Within PBEsol+DMFT, low-temperature CrI$_{3}$ is found to have a maximum long-time d-shell magnetic moment in the paramagnetic phase of 3.369 μB and a largest unscreened (instantaneous) d-shell local moment of 3.549 μB. Zr$_{4}$FeCu$_{3}$ in P4/mmm was studied in PBEsol+DMFT, where its maximum long-time d-shell magnetic moment in the paramagnetic phase equals 0.576 μB, its largest unscreened (instantaneous) d-shell local moment equals 1.778 μB and its effective mass enhancement equals 1.217.